Simulation summary

[HSE06] 4H-Ge: calculated band-gap energy = 0.57 eV